First-principles data

GGA-PBE gives Ge9Si (space group I-4m2) (+1.2% shear strain between [001] and [100]) a calculated band-gap energy of 0.2 eV. LAK predicts that MgPb2S3 (space group #31) (remark: doubtful) has a direction-averaged hole mass m_h (harmonic mean) of 0.392 mₑ. GGA-PBE gives MnZnTe2 (space group #166) (+0.8% uniaxial strain along [0001]) a magnetic moment per atom of 1.0 μB per atom. r²SCAN+D3(BJ) predicts that Sn3S2Se4 (space group #164) (P-3m1 order with 33% unlike pairs) has a cell volume per atom of 25 Å^3/atom.